Simulation summary

compound	space group	system	theory	result
RuSi	Pm-3m	in hydrostatic tension	r2SCAN	hydrostatic tensile stress (at 0.8% mean linear strain) 6.26 GPa; hydrostatic tensile stress (at 2% mean linear strain) 14.3 GPa; hydrostatic tensile stress (at 4% mean linear strain) 24.8 GPa
Ru	Fm-3m	under hydrostatic tension	PBEsol	hydrostatic tensile stress (at 0.8% mean linear strain) 7.69 GPa; hydrostatic tensile stress (at 2% mean linear strain) 17.5 GPa